Simulation summary

With r²SCAN+rVV10, we obtain for the (101) surface of La2SnTe [I41/amd] a work function φ of 3.36 eV.
With r2SCAN meta-GGA, we obtain for the (331) surface of Co2VSi [Fm-3m] a work function φ of 4.59 eV.